First-principles data

| Crystal | Space group | System | Functional | Remark | Surface formation energy [J m⁻²] |
|---|---|---|---|---|---|
| monoclinic hafnia | - | (010) slab, 7.8 Å film | SevenNet-l3i5 (machine-learned potential) | - | 2.2 |
| NiZnGa2 | No. 164 | (10-10) slab, 16.7 Å film | MACE-MPA-0 (machine-learned potential) | - | 0.8 |
| W2MoSi6 | C2/m | (100) surface, 17.8 Å film | SevenNet-0 (machine-learned potential) | - | 1.7 |
| MgZn2O3 | Imm2 | (010) surface, 14.7 Å film | GGA-PBE | - | 0.9 |
| anti-CdI2-type silver(I) oxide | - | (11-20) slab, 7.7 Å film | GGA-PBEsol | - | 1.1 |
| AgAl | No. 166 | (0001) slab, 9.0 Å film | r2SCAN meta-GGA | doubtful: it includes the strain energy of another functional's geometry | 1.0 |
| δ-Ni2Al3 | No. 164 | (0001) slab, 4.9 Å film | MEAM (force field) | - | 1.2 |
| Ga3P2As | No. 156 | (11-20) slab, 5.8 Å film | DFT-LDA | doubtful: it includes the strain energy of another functional's geometry | 1.0 |
| PtPdSi | F-43m | (110) surface, 8.1 Å film | PET-OMat-S (machine-learned potential) | - | 1.2 |
| PtTe | No. 166 | (11-20) slab, 6.0 Å film | PW91 | doubtful: it includes the strain energy of another functional's geometry | 0.9 |
| Sc2InN3 | No. 139 | (110) slab, 4.5 Å film | GGA-PBEsol | - | 1.1 |
| LaScSi | I4/mmm | (100) surface, 8.7 Å film | MACE-MPA-0 (machine-learned potential) | - | 1.0 |
| WN (tungsten mononitride) | No. 186 | (10-10) slab, 7.5 Å film | r2SCAN meta-GGA | - | 1.4 |
| SnS2 (tin(IV) sulfide) | No. 227 | (001) slab, 7.8 Å film | GGA-PBE | doubtful: it includes the strain energy of another functional's geometry | 0.3 |
| CrPtTe2 | No. 164 | (11-20) slab, 4.2 Å film | WC | doubtful: it includes the strain energy of another functional's geometry | 0.4 |
| Mg3Zn2O5 | C2/m | (100) surface, 13.1 Å film | PBE+D3(BJ) | doubtful: it includes the strain energy of another functional's geometry | 3.0 |